Calculated properties

| crystal | space group | system | method | average distance d_avg from In to the 12 nearest atoms [Å] |
|---|---|---|---|---|
| Ti6AlInC2 | Pmma | 2 + 2 superlattice | PBEsol | 2.972 |
| InAg | C2/m | - | PBEsol | 3.079 |